DFT results

Mo3Si/InAs(001) contact
functional: DFT-r2SCAN
interface energy E_int: 1.70 J/m^2

NbAl3/AlGaN2(10-10) contact
functional: DFT-r2SCAN
interface energy E_int: 1.63 J/m^2

PdCoO2 on Si(001)
functional: DFT-r2SCAN
interface energy E_int: -4.73 J/m^2

WIr on AlN(10-10)
functional: DFT-r2SCAN
interface energy E_int: 2.81 J/m^2

La/GaP(001) contact
functional: DFT-r2SCAN
interface energy E_int: -3.21 J/m^2

Hf2Ga/InP(001) contact
functional: DFT-r2SCAN
interface energy E_int: -0.29 J/m^2

Zr3Si2/Si(111) contact, with segregated Sn
functional: DFT-r2SCAN
interface energy E_int: 0.81 J/m^2

Hf2Si/Si(110) contact, with segregated B
functional: DFT-r2SCAN
interface energy E_int: 0.98 J/m^2